Relaxed structures from a DFT study of interstitial Na near the interface of SiO2 on Si3N4

They can include metastable forms and reference structures, such as a clean host or a free molecule. Learned potentials proposed many of the starting structures, and made any amorphous part.

A periodic cell (H11N81NaO75Si97, charge +1), relaxed in r2SCAN:
265
Lattice="11.3 0 0 0 11.3 0 0.0291 0.0511 25.4063" pbc="T T T"
O 6.299 10.144 0.128
Si 6.87 8.626 0.238
N 1.79 6.471 0.331
Si 3.215 9.732 0.304
O 10.502 10.592 0.312
O 9 5.908 0.358
N 10.715 7.866 0.414
Si 9.632 2.252 0.685
O 4.991 5.917 0.774
N 4.187 8.364 0.803
O 11.09 2.943 0.911
N 1.673 9.269 0.864
Si 1.158 2.011 1.054
Si 6.124 4.799 1.079
N 3.775 11.149 1.08
N 8.305 3.104 1.282
Si 3.477 3.828 1.32
Si 5.509 10.916 1.276
Si 10.01 6.62 1.409
N 6.267 1.044 1.607
O 2.561 2.534 1.665
N 5.088 3.513 1.714
N 9.261 0.87 1.815
N 6.629 7.965 1.819
Si 10.619 11.126 1.88
N 11.203 5.505 1.991
Si 1.526 6.131 1.958
Si 7.774 1.6 2.07
N 0.676 0.88 2.211
N 2.717 4.963 2.328
N 7.111 5.287 2.421
Si 5.031 8.416 2.37
Si 1.304 9.191 2.568
Si 5.518 2.159 2.722
Si 8.039 3.898 2.799
N 10.98 9.767 2.844
N 5.207 10.056 2.791
N 9.151 7.112 2.894
Si 3.757 11.021 2.881
Si 7.395 6.928 2.951
H 10.267 9.053 2.951
N 1.477 7.541 3.066
N 7.076 2.552 3.405
Si 10.981 4.615 3.449
H 3.623 6.886 3.465
N 2.384 10.181 3.504
N 4.307 1.266 3.629
N 0.88 3.424 3.732
N 9.493 3.844 3.731
N 4.405 7.484 3.682
Si 0.707 1.693 3.829
Si 2.385 4.241 3.846
H 9.722 1.865 4.093
N 10.462 1.274 4.441
Si 9.659 6.719 4.536
N 11.163 5.994 4.634
N 6.826 7.381 4.579
N 2.419 5.668 4.729
Si 1.344 6.918 4.721
N 1.958 1.137 4.901
N 3.436 3.521 4.989
Si 3.524 1.858 5.106
N 8.438 5.55 5.109
Si 1.892 10.71 5.094
H 7.412 2.454 5.207
Si 5.242 7.206 5.157
Si 9.03 4.015 5.454
N 0.326 10.4 5.667
Si 10.28 0.302 5.776
Si 7.786 6.84 5.924
N 9.268 7.773 5.851
N 8.066 2.702 5.96
Si 3.309 4.984 5.96
N 4.869 5.662 6.02
N 1.849 7.697 6.21
N 3.073 10.138 6.233
N 8.918 10.674 6.274
H 10.859 4.989 6.366
H 5.556 10.672 6.408
N 10.177 4.293 6.65
N 5.064 8.271 6.556
N 4.174 1.53 6.685
Si 3.352 8.518 6.796
Si 9.295 9.077 6.899
Si 4.285 11.125 6.964
N 10.739 0.848 7.308
N 2.279 5.163 7.373
Si 5.793 5.266 7.435
N 7.005 6.549 7.402
Si 0.361 10.634 7.374
Si 7.469 2.483 7.551
N 6.063 3.538 7.651
Si 1.823 6.788 7.74
Si 7.983 10.892 7.749
N 7.697 9.157 7.755
N 6.798 0.864 7.92
Si 6.329 8.132 7.856
N 10.763 9.284 7.956
Si 4.674 2.546 8.089
N 1.633 0.2 8.152
Si 10.253 3.791 8.243
N 0.586 3.152 8.275
N 3.161 7.686 8.326
Si 0.531 1.488 8.409
N 8.927 2.711 8.508
Si 1.957 4.057 8.633
N 4.221 10.836 8.695
N 3.265 3.082 8.888
N 4.901 5.538 8.854
N 0.582 6.947 8.949
Si 5.665 0.367 9.238
N 8.881 11.168 9.192
Si 0.24 8.603 9.306
Si 4.293 7.012 9.442
Si 2.601 10.959 9.437
N 5.612 8.144 9.47
Si 9.404 1.468 9.597
N 10.218 4.85 9.593
H 5.277 4.981 9.613
N 5.101 1.856 9.715
N 1.699 9.542 9.882
N 11.089 1.269 9.978
H 9.358 4.841 10.122
N 1.705 4.822 10.171
Si 0.242 5.732 10.207
N 6.466 10.647 10.308
Si 3.571 2.29 10.422
N 2.419 0.983 10.681
Si 8.053 11.178 10.676
Si 5.857 9.14 10.845
N 10.901 8.686 10.899
N 8.432 1.581 10.992
N 3.857 6.495 11.041
H 8.787 7.053 11.061
Si 0.655 0.858 11.375
Si 2.923 5.018 11.354
Si 1.171 9.212 11.477
N 3.673 3.474 11.72
N 11.162 6.246 11.848
Si 9.975 7.541 11.774
O 7.024 8.743 11.944
N 4.454 9.185 11.922
N 8.698 10.753 12.238
Si 3.757 7.642 12.32
N 0.941 10.676 12.296
N 2.03 8.011 12.422
Si 9.075 1.167 12.499
N 10.776 1.592 12.608
O 2.231 5.407 12.789
O 5.622 4.745 12.926
Si 1.147 6.604 12.941
Si 7.417 9.955 12.998
N 6.07 11.079 13.05
Si 4.537 3.548 13.252
N 9.64 8.17 13.337
Si 4.592 10.256 13.324
H 10.182 9.013 13.505
O 5.416 2.262 13.627
O 3.246 11.141 13.562
O 8.049 1.625 13.705
N 4.668 7.052 13.76
Si 1.683 10.747 13.823
Si 6.03 5.972 13.897
O 7.476 6.767 13.887
Si 6.506 1.153 13.978
Si 0.115 1.886 14.134
O 1.235 3.045 14.162
O 0.843 6.856 14.532
Si 8.416 7.971 14.504
O 3.617 3.768 14.632
N 7.568 9.46 14.648
O 0.872 0.548 14.665
O 1.517 9.42 14.704
N 4.842 9.548 14.911
O 10.286 2.268 15.217
Si 4.528 7.915 15.249
O 6.254 5.162 15.308
Si 2.267 3.264 15.398
O 6.385 0.536 15.497
Si 1.541 8.003 15.46
Si 6.283 10.193 15.631
O 3.062 7.616 15.85
O 9.082 7.802 15.978
O 2.462 1.852 16.229
O 5.656 7.392 16.339
O 1.482 4.288 16.467
Si 6.357 5.963 16.697
Si 10.222 2.025 16.799
O 10.508 5.812 16.815
O 0.818 8.21 16.889
O 8.74 1.512 17.131
Si 9.313 6.823 17.214
O 6.171 9.938 17.247
O 0.095 1.054 17.299
Si 1.7 0.905 17.357
Si 0.186 4.656 17.385
O 7.857 6.063 17.38
O 1.938 10.579 17.471
O 10.437 3.424 17.59
O 5.493 5.098 17.717
Si 1.209 9.246 18.086
O 4.716 2.753 18.364
Si 7.963 1.728 18.516
O 7.314 3.24 18.603
Si 5.822 10.73 18.617
O 6.807 0.686 18.717
O 2.276 1.577 18.723
Si 5.8 3.889 18.718
O 9.664 7.458 18.691
O 11.07 9.687 18.705
O 4.367 0.124 18.754
O 0.51 5.077 18.909
Si 3.837 1.613 19.125
O 2.087 8.407 19.194
Na 9.001 4.608 19.47
Si 9.981 8.837 19.545
O 9.054 1.516 19.683
O 8.557 9.563 19.754
O 6.033 9.817 19.944
O 5.8 4.639 20.15
O 3.844 6.553 20.177
Si 0.77 4.96 20.504
Si 2.521 7.475 20.469
O 3.95 2.098 20.66
O 1.855 3.791 20.708
O 1.329 6.429 20.914
Si 7.377 9.83 20.856
O 10.612 8.733 21.044
Si 4.858 5.619 21.059
Si 8.986 0.98 21.223
O 10.626 4.523 21.242
Si 3.158 3.226 21.502
O 7.679 11.326 21.468
O 10.259 0.058 21.571
O 2.9 8.442 21.716
O 4.022 4.531 21.924
O 5.813 6.545 21.944
O 8.977 2.419 21.991
O 7.3 8.703 22.012
Si 10.855 9.954 22.128
O 1.135 10.255 22.336
Si 10.065 3.528 22.488
O 2.689 2.452 22.809
Si 6.819 7.399 22.88
O 11.323 2.667 22.962
Si 2.199 9.199 22.958
O 8.094 6.457 23.25
O 10.134 9.473 23.482
Si 1.436 2.93 23.683
O 9.347 4.324 23.692
O 1.457 4.616 23.708
O 1.272 8.143 23.774
O 3.676 6.538 23.985
O 3.226 9.825 24.051
Si 8.33 5.357 24.442
N 6.112 7.778 24.384
Si 2.534 5.505 24.57
H 9.531 1.823 24.715
O 1.511 1.865 24.896
O 6.916 4.76 25.005
Si 4.698 7.165 25.125
Si 9.959 9.272 25.079
O 3.334 4.227 25.172
O 8.437 8.881 25.315
Si 1.071 7.992 25.373

A periodic cell (H11N81NaO75Si97, net moment 1 μB), relaxed in r2SCAN:
265
Lattice="11.3 0 0 0 11.3 0 0.0291 0.0511 25.4063" pbc="T T T"
O 6.31 10.146 0.123
Si 6.877 8.627 0.239
N 1.8 6.477 0.33
Si 3.223 9.738 0.3
O 10.503 10.596 0.313
O 9.001 5.923 0.361
N 10.724 7.868 0.414
Si 9.643 2.259 0.691
O 4.996 5.923 0.778
N 4.195 8.37 0.802
O 11.102 2.951 0.908
N 1.68 9.276 0.858
Si 1.166 2.014 1.057
Si 6.131 4.805 1.088
N 3.788 11.155 1.069
N 8.318 3.114 1.283
Si 3.486 3.832 1.317
Si 5.521 10.923 1.27
Si 10.02 6.626 1.415
N 6.28 1.052 1.598
O 2.573 2.534 1.657
N 5.097 3.518 1.712
N 9.271 0.877 1.818
N 6.639 7.968 1.819
Si 10.627 11.132 1.884
N 11.214 5.51 1.986
Si 1.536 6.138 1.958
Si 7.785 1.609 2.07
N 0.682 0.886 2.211
N 2.723 4.965 2.321
N 7.12 5.292 2.424
Si 5.042 8.423 2.373
Si 1.316 9.198 2.567
Si 5.529 2.163 2.718
Si 8.051 3.904 2.805
N 10.991 9.77 2.839
N 5.219 10.065 2.783
N 9.164 7.117 2.895
Si 3.767 11.03 2.875
Si 7.408 6.935 2.957
H 10.277 9.059 2.964
N 1.491 7.547 3.061
N 7.085 2.558 3.402
Si 10.995 4.62 3.45
H 3.635 6.9 3.479
N 2.395 10.192 3.491
N 4.319 1.272 3.616
N 0.894 3.428 3.726
N 9.508 3.849 3.729
N 4.424 7.494 3.686
Si 0.72 1.698 3.838
Si 2.399 4.248 3.845
H 9.736 1.868 4.122
N 10.48 1.274 4.453
Si 9.676 6.721 4.54
N 11.181 5.999 4.627
N 6.846 7.387 4.579
N 2.44 5.677 4.719
Si 1.363 6.925 4.723
N 1.98 1.144 4.89
N 3.455 3.53 4.977
Si 3.543 1.867 5.102
N 8.454 5.552 5.109
Si 1.913 10.716 5.094
H 7.438 2.445 5.225
Si 5.263 7.216 5.166
Si 9.052 4.018 5.461
N 0.352 10.406 5.665
Si 10.31 0.309 5.803
N 9.29 7.776 5.848
Si 7.807 6.847 5.927
N 8.106 2.693 5.961
Si 3.329 4.993 5.957
N 4.89 5.669 6.016
N 1.869 7.704 6.204
N 3.11 10.139 6.202
H 5.603 10.702 6.271
N 8.953 10.669 6.283
H 10.882 4.991 6.383
N 5.09 8.283 6.557
N 4.216 1.533 6.657
N 10.201 4.29 6.651
Si 3.376 8.528 6.796
Si 9.33 9.075 6.909
Si 4.354 11.118 6.904
N 10.771 0.839 7.334
N 2.293 5.164 7.359
Si 5.822 5.265 7.431
N 7.025 6.556 7.399
Si 0.393 10.631 7.381
Si 7.514 2.471 7.561
N 6.107 3.542 7.625
Si 1.84 6.788 7.737
N 7.73 9.153 7.763
Si 8.036 10.891 7.772
N 6.842 0.848 7.894
Si 6.353 8.14 7.868
N 10.796 9.273 7.946
N 1.666 0.184 8.147
Si 4.713 2.552 8.067
N 0.627 3.131 8.247
Si 10.291 3.761 8.241
N 3.185 7.679 8.312
Si 0.562 1.467 8.466
N 8.966 2.687 8.519
Si 1.985 4.045 8.62
N 4.292 10.794 8.613
N 4.927 5.537 8.846
N 3.314 3.099 8.87
N 0.595 6.946 8.934
Si 5.695 0.354 9.199
N 8.915 11.161 9.224
Si 0.278 8.607 9.308
Si 4.308 7.005 9.439
Si 2.669 10.935 9.41
N 5.625 8.138 9.474
N 10.234 4.847 9.569
H 5.273 4.959 9.603
Si 9.447 1.464 9.657
N 5.165 1.859 9.659
N 1.736 9.523 9.873
N 11.131 1.305 10.034
N 1.715 4.825 10.145
H 9.405 4.765 10.139
Si 0.251 5.732 10.187
N 6.465 10.641 10.301
Si 3.63 2.252 10.389
N 2.6 0.899 10.601
Si 8.045 11.18 10.689
Si 5.838 9.146 10.847
N 10.909 8.709 10.885
N 8.389 1.58 10.994
N 3.853 6.493 11.03
H 8.791 7.082 11.016
Si 2.92 5.005 11.336
Si 0.753 1.077 11.509
Si 1.165 9.28 11.474
N 3.679 3.467 11.691
Si 9.974 7.563 11.743
N 11.154 6.258 11.819
N 4.426 9.185 11.915
O 6.983 8.737 11.962
Si 3.728 7.643 12.306
N 0.924 10.732 12.291
N 8.628 10.767 12.271
N 2.013 8.033 12.422
Si 8.966 1.192 12.545
N 10.586 1.628 12.697
O 2.219 5.418 12.763
Si 1.134 6.618 12.916
O 5.597 4.713 12.951
Si 7.355 9.961 13.007
N 6.002 11.072 13.065
Si 4.472 3.541 13.254
N 9.612 8.178 13.311
Si 4.529 10.249 13.327
H 10.125 9.043 13.464
O 3.207 11.141 13.61
O 7.91 1.66 13.724
O 5.285 2.23 13.678
N 4.643 7.039 13.753
Si 1.621 10.796 13.823
Si 6.002 5.958 13.896
O 7.452 6.75 13.879
Si 6.401 1.143 14.004
Si 0.028 1.927 14.141
O 1.125 3.118 14.219
O 0.802 6.864 14.508
Si 8.388 7.965 14.477
O 3.544 3.799 14.628
O 0.822 0.598 14.684
N 7.522 9.443 14.654
O 1.436 9.455 14.707
N 4.797 9.529 14.916
Si 4.479 7.9 15.237
O 10.242 2.309 15.287
O 6.228 5.166 15.32
Si 2.203 3.29 15.405
Si 1.487 8.025 15.428
O 6.31 0.513 15.523
Si 6.234 10.168 15.635
O 3.004 7.62 15.821
O 9.062 7.785 15.953
O 2.425 1.878 16.24
O 5.588 7.384 16.355
O 1.46 4.308 16.523
Si 6.314 5.97 16.703
Si 10.202 2.026 16.846
O 10.45 5.79 16.839
O 0.784 8.209 16.88
O 8.723 1.495 17.175
Si 9.272 6.829 17.207
Si 1.675 0.908 17.349
O 0.069 1.044 17.342
O 6.144 9.918 17.262
Si 0.152 4.658 17.417
O 7.809 6.089 17.396
O 1.924 10.579 17.463
O 10.425 3.413 17.674
O 5.463 5.092 17.727
Si 1.191 9.245 18.068
O 4.703 2.738 18.365
Si 7.934 1.72 18.543
O 7.29 3.235 18.619
Si 5.801 10.714 18.625
O 6.783 0.673 18.748
O 2.259 1.563 18.725
Si 5.777 3.883 18.721
O 9.632 7.481 18.679
O 11.061 9.696 18.707
O 4.347 0.11 18.774
O 0.47 5.119 18.936
Si 3.818 1.602 19.124
O 2.065 8.401 19.186
Na 9.026 4.574 19.432
Si 9.965 8.849 19.537
O 9.018 1.528 19.722
O 8.549 9.587 19.762
O 6.019 9.806 19.959
O 5.772 4.63 20.157
O 3.832 6.56 20.179
Si 0.75 4.974 20.52
Si 2.507 7.482 20.465
O 3.93 2.103 20.657
O 1.833 3.799 20.708
O 1.325 6.436 20.94
Si 7.366 9.831 20.864
O 10.597 8.738 21.039
Si 4.841 5.621 21.06
Si 8.965 0.98 21.253
O 10.611 4.526 21.263
Si 3.14 3.232 21.496
O 7.661 11.32 21.499
O 10.244 0.061 21.587
O 2.896 8.455 21.706
O 3.998 4.539 21.926
O 5.805 6.54 21.946
O 8.965 2.413 22.032
O 7.302 8.693 22.012
Si 10.847 9.952 22.127
O 1.127 10.257 22.335
Si 10.057 3.527 22.506
O 2.68 2.455 22.806
Si 6.816 7.392 22.88
O 11.32 2.668 22.97
Si 2.197 9.205 22.954
O 8.091 6.448 23.249
O 10.137 9.468 23.485
Si 1.434 2.932 23.689
O 9.354 4.326 23.714
O 1.457 4.618 23.716
O 1.277 8.146 23.772
O 3.683 6.541 23.985
O 3.229 9.83 24.045
N 6.117 7.778 24.385
Si 8.332 5.362 24.452
Si 2.54 5.508 24.571
H 9.541 1.826 24.722
O 1.516 1.863 24.897
O 6.918 4.764 25.011
Si 4.702 7.168 25.129
Si 9.966 9.273 25.083
O 3.344 4.23 25.167
O 8.444 8.879 25.314
Si 1.079 7.997 25.372

A periodic cell (H11N81NaO75Si97, charge +1), relaxed in r2SCAN:
265
Lattice="11.3 0 0 0 11.3 0 0.0291 0.0511 25.4063" pbc="T T T"
O 6.296 10.149 0.131
Si 6.866 8.632 0.244
O 8.996 5.917 0.349
N 1.789 6.48 0.338
Si 3.21 9.737 0.306
O 10.494 10.597 0.315
N 10.711 7.871 0.418
Si 9.627 2.26 0.69
O 4.987 5.922 0.777
N 4.182 8.369 0.807
O 11.082 2.955 0.924
N 1.667 9.277 0.867
Si 1.149 2.02 1.057
Si 6.121 4.803 1.08
N 3.771 11.154 1.081
N 8.298 3.111 1.282
Si 3.472 3.834 1.321
Si 5.504 10.922 1.278
Si 10.005 6.624 1.409
N 6.261 1.05 1.608
O 2.556 2.538 1.661
N 5.083 3.519 1.714
N 9.256 0.877 1.817
N 6.624 7.97 1.823
Si 10.613 11.132 1.883
N 11.198 5.511 1.991
Si 1.521 6.137 1.963
Si 7.768 1.606 2.071
N 0.671 0.886 2.212
N 2.711 4.967 2.331
N 7.108 5.292 2.421
Si 5.026 8.422 2.374
Si 1.299 9.197 2.572
Si 5.512 2.164 2.723
Si 8.034 3.902 2.801
N 10.975 9.773 2.846
N 5.202 10.062 2.793
N 9.146 7.115 2.895
Si 3.751 11.027 2.883
Si 7.39 6.933 2.954
H 10.261 9.059 2.955
N 1.472 7.546 3.07
N 7.07 2.557 3.407
Si 10.977 4.618 3.45
H 3.617 6.893 3.47
N 2.379 10.186 3.506
N 4.301 1.272 3.629
N 0.877 3.427 3.734
N 9.489 3.846 3.732
N 4.402 7.489 3.686
Si 0.703 1.696 3.832
Si 2.381 4.245 3.85
H 9.718 1.865 4.095
N 10.458 1.276 4.442
Si 9.655 6.722 4.536
N 11.159 5.997 4.635
N 6.823 7.384 4.581
N 2.415 5.672 4.732
Si 1.34 6.922 4.725
N 1.954 1.141 4.903
N 3.432 3.525 4.992
Si 3.52 1.862 5.109
N 8.434 5.553 5.109
Si 1.889 10.713 5.097
H 7.408 2.456 5.21
Si 5.239 7.21 5.161
Si 9.027 4.018 5.456
N 0.323 10.401 5.669
Si 10.277 0.303 5.778
Si 7.784 6.842 5.925
N 9.266 7.775 5.852
N 8.063 2.704 5.961
Si 3.306 4.988 5.963
N 4.866 5.665 6.023
N 1.846 7.699 6.215
N 3.072 10.14 6.234
N 8.915 10.676 6.275
H 10.853 4.995 6.371
H 5.554 10.675 6.407
N 5.061 8.274 6.56
N 4.172 1.532 6.686
N 10.172 4.299 6.653
Si 3.35 8.521 6.8
Si 9.293 9.079 6.901
Si 4.284 11.127 6.965
N 10.737 0.85 7.309
N 2.276 5.166 7.376
Si 5.791 5.268 7.437
N 7.003 6.551 7.403
Si 0.358 10.635 7.377
Si 7.467 2.485 7.553
N 6.061 3.54 7.652
Si 1.821 6.791 7.745
N 7.695 9.158 7.756
Si 7.981 10.894 7.751
N 6.796 0.865 7.921
Si 6.327 8.133 7.86
N 10.76 9.285 7.958
Si 4.673 2.547 8.091
N 1.631 0.202 8.153
Si 10.251 3.793 8.246
N 0.584 3.155 8.275
N 3.16 7.688 8.33
Si 0.53 1.49 8.41
N 8.926 2.712 8.509
Si 1.955 4.059 8.635
N 4.219 10.837 8.696
N 3.264 3.084 8.89
N 4.899 5.54 8.856
N 0.579 6.948 8.953
Si 5.664 0.368 9.24
N 8.88 11.169 9.193
Si 0.236 8.604 9.31
Si 4.292 7.014 9.446
Si 2.599 10.96 9.438
N 5.612 8.145 9.473
Si 9.404 1.468 9.598
N 10.216 4.851 9.597
H 5.276 4.982 9.615
N 5.099 1.857 9.716
N 1.696 9.543 9.882
N 11.089 1.27 9.978
H 9.358 4.839 10.129
N 1.704 4.824 10.173
Si 0.24 5.734 10.211
N 6.465 10.649 10.309
Si 3.57 2.291 10.424
N 2.418 0.985 10.681
Si 8.053 11.179 10.679
Si 5.859 9.141 10.848
N 10.899 8.687 10.904
N 8.432 1.582 10.993
N 3.858 6.496 11.044
H 8.785 7.055 11.074
Si 0.654 0.86 11.376
Si 2.923 5.02 11.356
Si 1.171 9.213 11.479
N 3.673 3.476 11.721
Si 9.975 7.543 11.783
N 11.162 6.247 11.851
O 7.029 8.745 11.946
N 4.458 9.184 11.926
N 8.702 10.755 12.24
Si 3.758 7.643 12.324
N 0.943 10.677 12.295
N 2.03 8.013 12.424
Si 9.077 1.169 12.5
N 10.778 1.595 12.606
O 2.232 5.409 12.791
O 5.62 4.747 12.934
Si 1.148 6.605 12.943
Si 7.423 9.955 13.002
N 6.075 11.079 13.052
Si 4.535 3.548 13.255
Si 4.597 10.257 13.327
N 9.643 8.168 13.35
H 10.189 9.008 13.522
O 5.415 2.261 13.624
O 3.25 11.139 13.561
O 8.05 1.63 13.702
N 4.665 7.055 13.767
Si 1.686 10.749 13.821
Si 6.029 5.976 13.902
O 7.473 6.773 13.882
Si 6.509 1.156 13.976
Si 0.116 1.89 14.133
O 1.227 3.058 14.164
O 0.842 6.858 14.533
Si 8.414 7.968 14.514
O 3.616 3.766 14.633
O 0.884 0.556 14.659
O 1.512 9.423 14.704
N 7.573 9.462 14.654
N 4.848 9.552 14.916
O 10.279 2.252 15.212
O 6.264 5.172 15.315
Si 4.525 7.921 15.254
Si 2.259 3.28 15.402
O 6.388 0.542 15.496
Si 1.537 8.006 15.46
Si 6.288 10.2 15.634
O 3.058 7.625 15.853
O 9.056 7.78 15.997
O 2.443 1.866 16.238
O 5.647 7.398 16.35
O 1.494 4.324 16.456
Si 6.343 5.968 16.707
Si 10.228 2.023 16.797
O 10.492 5.805 16.826
O 0.809 8.21 16.887
O 8.733 1.55 17.136
Si 9.298 6.803 17.236
O 0.077 1.013 17.285
O 6.181 9.954 17.253
Si 1.685 0.901 17.354
Si 0.193 4.661 17.39
O 7.828 6.07 17.428
O 1.938 10.576 17.473
O 10.498 3.402 17.585
O 5.465 5.094 17.709
Si 1.201 9.245 18.083
O 4.698 2.77 18.394
Si 7.972 1.76 18.529
O 7.313 3.269 18.637
Si 5.829 10.758 18.615
O 4.365 0.137 18.746
O 6.803 0.722 18.715
O 2.257 1.572 18.723
Si 5.793 3.899 18.72
O 9.642 7.446 18.719
O 11.058 9.681 18.699
O 0.561 5.103 18.895
Si 3.817 1.613 19.13
O 2.071 8.408 19.197
Si 9.973 8.839 19.55
O 9.059 1.498 19.687
Na 8.527 4.992 19.842
O 8.551 9.568 19.761
O 6.032 9.843 19.944
O 5.842 4.696 20.141
O 3.831 6.561 20.171
Si 0.746 4.969 20.493
Si 2.502 7.476 20.471
O 3.917 2.087 20.669
O 1.822 3.793 20.732
O 1.315 6.432 20.927
Si 7.372 9.846 20.86
O 10.606 8.741 21.048
Si 4.849 5.638 21.051
Si 8.985 0.986 21.227
O 10.591 4.55 21.228
Si 3.137 3.229 21.502
O 7.677 11.334 21.482
O 10.257 0.067 21.587
O 2.892 8.442 21.717
O 4.028 4.527 21.892
O 5.8 6.563 21.942
O 8.966 2.43 21.989
O 7.291 8.71 22.011
Si 10.851 9.96 22.135
O 1.132 10.258 22.342
Si 10.058 3.539 22.473
O 2.691 2.474 22.828
O 11.321 2.685 22.943
Si 6.806 7.413 22.885
Si 2.195 9.201 22.961
O 8.078 6.453 23.233
O 10.13 9.474 23.486
Si 1.425 2.945 23.685
O 9.339 4.333 23.681
O 1.444 4.63 23.718
O 1.267 8.146 23.779
O 3.672 6.543 23.987
O 3.224 9.826 24.054
Si 8.323 5.362 24.437
N 6.107 7.784 24.39
Si 2.527 5.514 24.575
H 9.534 1.834 24.718
O 1.486 1.875 24.895
O 6.911 4.766 25.003
Si 4.691 7.17 25.13
Si 9.954 9.276 25.083
O 3.328 4.235 25.173
O 8.432 8.882 25.316
Si 1.067 7.999 25.377
